Calculated properties

crystal; space group; method; result
Co3OF5; Pmn21; r²SCAN+U; "electron effective mass along the b axis 11 m₀; electron effective mass along c 11 m₀"
KPr(SO4)2; P-1; DFT (r2SCAN); "electron effective mass along an axis tilted 4 degrees from [10−1] 2.2 m₀; electron effective mass along an axis tilted 26 degrees from [101] 10 m₀; m_e* at 12° from b 33 m₀"